Computed values

wurtzite AlN with Ca on 16.7% of the cation sites and Si on 16.7% of the cation sites, (0001) film at 0% biaxial strain, one quasi-random Al32Ca8Si8N48 cell by r²SCAN+rVV10 => volume per cation site 22.24 Å³, c/a ratio 1.597, mean internal parameter u 0.3833, mean in-plane stress (positive if tensile) 0.0 GPa
gas-phase dissociative ionization e⁻ + ZnH(OMe) → ZnH + OCH3⁺ (rearranged) + 2 e⁻ by PBE0-D3(BJ)//ωB97X-D3(BJ) (remark: not checked against measurements) => thermochemical threshold energy at 0 K 10.83 eV